Simulation summary

α-AlF3(01-12) at its sixfold site, reaction AlH* + F* + SiH4(g) → AlH2* + SiH3F(g) at a top Al atom (originally bonded to 6 F), 1.92 nm² cell; ωB97M-V//r2SCAN+rVV10 (remark: not checked against measurements); energy change on ligand uptake 1.15 eV
fluorinated rutile SnO₂(110) surface with F coverage of 9.3 nm⁻², reaction Sn(OiPr)* + F* + iPrOH(g) → Sn(OiPr)2* + HF(g) at a top Sn atom (originally bonded to 5 O and 1 F), 1.29 nm² supercell; HSE06-D3(BJ)//r2SCAN+rVV10 (remark: not checked against measurements; a state may be metastable; sensitive to the slab's thickness); energy change on ligand uptake 2.33 eV
fluorinated m-ZrO₂(-111), F areal density 18.0 × 10¹⁴ cm⁻², reaction Zr(CH3CN)* + CH3CN(g) → Zr(CH3CN)2* at a top Zr atom (originally bonded to 6 F; already out on the surface, 6.4 Å from its lattice site), for a reconstructed variant of the surface, lateral cell area 1.33 nm²; HSE06-D3(BJ)//r2SCAN+rVV10 (remark: not checked against measurements; a state may be metastable; includes a rearrangement of the surface; the surface has many rebuilt forms, and lower ones may exist; the surface is metastable, as it has a lower form); energy change on ligand uptake -1.34 eV
α-PdCl₂ (110) surface, reaction Pd* + Cl* + CH3OH(g) → Pd(OCH3)* + HCl(g) at a top Pd atom (originally bonded to 4 Cl), 1.55 nm² supercell; HSE06-D3(BJ)//r2SCAN+rVV10 (remark: not checked against measurements); energy change on ligand uptake 0.77 eV
(110) surface of MgF₂, reaction Mg(THF)* + THF(g) → Mg(THF)2* at a top Mg atom (originally bonded to 5 F), 1.58 nm² supercell; rev-vdW-DF2//r2SCAN+rVV10 (remark: not checked against measurements; a state may be metastable); energy change on ligand uptake 0.23 eV
bare rutile-phase TiO₂(110) slab, reaction Ti(SCH3)3* + CH3SH(g) → Ti(SCH3)4* + H* (on O) at a top Ti atom (originally bonded to 5 O), 1.15 nm² supercell; RPBE//r2SCAN+rVV10 (remark: not checked against measurements; a state may be metastable; sensitive to the slab's thickness); energy change on ligand uptake 0.43 eV
β-ZrF₄(100) decorated with a single ZrF₄ unit, reaction Zr(OCH3)3* + F* + Si(CH3)3(OCH3)(g) → Zr(OCH3)4* + SiF(CH3)3(g) at the added Zr atom (originally bonded to 6 F), 1.54 nm² supercell; ωB97M-V//r2SCAN+rVV10 (remark: not checked against measurements); energy change on ligand uptake -0.26 eV
(100) surface of β-ZrF₄, reaction Zr* + F* + iPrOH(g) → Zr(OiPr)* + HF(g) at a top Zr atom (originally bonded to 6 F), 1.54 nm² supercell; rev-vdW-DF2//r2SCAN+rVV10 (remark: not checked against measurements); energy change on ligand uptake -0.19 eV
fluorinated α-Al2O3(0001), with 15.3 F per nm², reaction Al(NH2)2* + F* + NH3(g) → Al(NH2)3* + HF(g) at a top Al atom (originally bonded to 3 O and 3 F), 1.37 nm² cell; rev-vdW-DF2//r2SCAN+rVV10 (remark: not checked against measurements; a state may be metastable); energy change on ligand uptake 0.97 eV
ScF₃(100) at its fivefold site, reaction Sc(tfac)* + F* + Htfac(g) → Sc(tfac)2* + HF(g) (tfac = trifluoroacetylacetonate) at a top Sc atom (originally bonded to 5 F), 1.62 nm² supercell; RPBE//r2SCAN+rVV10 (remark: not checked against measurements; a state may be metastable; includes a rearrangement of the surface); energy change on ligand uptake 1.84 eV
GaF3(01-12) at its fivefold site, reaction Ga* + F* + Htfac(g) → Ga(tfac)* + HF(g) (tfac = trifluoroacetylacetonate) at a top Ga atom (originally bonded to 5 F), 2.01 nm² cell; rev-vdW-DF2//r2SCAN+rVV10 (remark: not checked against measurements); energy change on ligand uptake -0.81 eV
β-PbF2(111), reaction Pb(PMe3)* + PMe3(g) → Pb(PMe3)2* at a top Pb atom (originally bonded to 7 F), 1.35 nm² cell; RPBE//r2SCAN+rVV10 (remark: not checked against measurements; a state may be metastable; crowded by its periodic images); energy change on ligand uptake 1.24 eV
adatom on W(110), reaction W* + CO(g) → W(CO)* at the added W atom (originally bonded to 4 W), 1.77 nm² supercell; r2SCAN+rVV10 (remark: not checked against measurements; a state may be metastable); energy change on ligand uptake -2.40 eV
(111) surface of SrF₂, reaction SrI* + F* + HI(g) → SrI2* + HF(g) at a top Sr atom (originally bonded to 7 F), 1.29 nm² supercell; rev-vdW-DF2//r2SCAN+rVV10 (remark: not checked against measurements; a state may be metastable); energy change on ligand uptake 0.09 eV
(110) surface of CuCl, reaction Cu(NH3)* + NH3(g) → Cu(NH3)2* at a top Cu atom (originally bonded to 3 Cl), 1.60 nm² supercell; HSE06-D3(BJ)//r2SCAN+rVV10 (remark: not checked against measurements; a state is an ion pair, not a neutral adsorbed molecule; the whole slab distorted, so it may not be the real surface); energy change on ligand uptake -0.91 eV
BaF2(111), reaction Ba(py)* + pyridine(g) → Ba(py)2* (py = pyridine) at a top Ba atom (originally bonded to 7 F), 1.48 nm² cell; HSE06-D3(BJ)//r2SCAN+rVV10 (remark: not checked against measurements; a state may be metastable); energy change on ligand uptake -0.55 eV
GaN(0001), with three F for every four top Ga atoms, reaction GaBr2* + F* + HBr(g) → GaBr3* + HF(g) at a top Ga atom (originally bonded to 3 N and 3 F), 1.40 nm² cell; ωB97M-V//r2SCAN+rVV10 (remark: not checked against measurements; a state may be metastable; the polar slab has an unscreened field); energy change on ligand uptake -0.54 eV
(101) surface of ZnF₂, reaction Zn* + F* + Sn(acac)2(g) → Zn(acac)* + SnF(acac)(g) at a top Zn atom (originally bonded to 5 F), 1.32 nm² supercell; RPBE//r2SCAN+rVV10 (remark: not checked against measurements); energy change on ligand uptake -0.28 eV
chlorinated monoclinic HfO2(-111), with 9.2 Cl per nm², reaction Hf(tfac)3* + Cl* + Htfac(g) → Hf(tfac)4* + HCl(g) (tfac = trifluoroacetylacetonate) at a top Hf atom (originally bonded to 4 O and 3 Cl), 1.31 nm² cell; rev-vdW-DF2//r2SCAN+rVV10 (remark: not checked against measurements; crowded by its periodic images; includes the strain of a crowded layer; may include a rearrangement of the surface); energy change on ligand uptake 0.00 eV
(10-14) surface of MnCl₂, reaction Mn(CH3CN)* + CH3CN(g) → Mn(CH3CN)2* at a top Mn atom (originally bonded to 5 Cl), 1.58 nm² supercell; RPBE//r2SCAN+rVV10 (remark: not checked against measurements; a state may be metastable); energy change on ligand uptake 0.07 eV
glassy HfOF₂, reaction Hf* + F* + HCOOH(g) → Hf(HCOO)* + HF(g) at a top Hf atom (originally bonded to 6 F), 1.39 nm² supercell; ωB97M-V//r2SCAN+rVV10 (remark: not checked against measurements; one site of one small amorphous model); energy change on ligand uptake -0.39 eV
InF3(01-12), reaction In(CH3CN)* + CH3CN(g) → In(CH3CN)2* at a top In atom (originally bonded to 6 F), 1.17 nm² cell; r2SCAN+rVV10 (remark: not checked against measurements; a state may be metastable); energy change on ligand uptake -0.07 eV
bare alpha-Fe₂O₃(01-12), reaction Fe* + CH3OH(g) → Fe(OCH3)* + H* (on O) at a top Fe atom (originally bonded to 5 O), 1.35 nm² supercell; r2SCAN+rVV10 (remark: not checked against measurements); energy change on ligand uptake -1.30 eV
(001) surface of CuCl₂, reaction Cu* + Cl* + H2O(g) → Cu(OH)* + HCl(g) at a top Cu atom (originally bonded to 4 Cl), 1.67 nm² supercell; HSE06-D3(BJ)//r2SCAN+rVV10 (remark: not checked against measurements; a lower magnetic state may exist); energy change on ligand uptake 0.56 eV